DFT results

Compound & Symmetry & Case & Functional & Calculated energy gap between occupied and unoccupied states [eV] \\
\hline
Ga6P5As & Pm & Ge substituting for Ga (site 5 of 6), 16.7% Ge & GGA-PBEsol & 0.000 \\